YTaN2 in P63/mmc | HSE06 | elastic constant C33 555.5 GPa | elastic constant C44 185.1 GPa | Poisson's ratio (Hill average) 0.220 | longitudinal speed of sound in a polycrystal 7.043 km/s | transverse speed of sound in a polycrystal 4.221 km/s | elastic Debye temperature 608.6 K
LiCu$_2$VSe$_3$S in Cm, #8 | LDA (remark: doubtful) | mean electron effective mass 1.57 electron masses